DFT results

Compound; Case; Theory; Remark; Infrared intensity (per cell, summed over both in-plane directions) [km/mol]
amorphous SiO2 surface with 4.1 OH groups per nm²; "band of the Si-O stretch of OH bonded to Si (mixed with the bend of OH bonded to Si; motion of the slab's own bonds; the higher in wavenumber of 2 such; one mode per cell) at the reacting site before the step O-H* + SiMe3(NEt2) → O-SiMe2(NEt2)* + CH4, simulation cell of 1.5 nm²"; GGA-PBEsol; "not checked against measurements; one small patch, and a learned potential made the glass; rough, from few k-points"; 41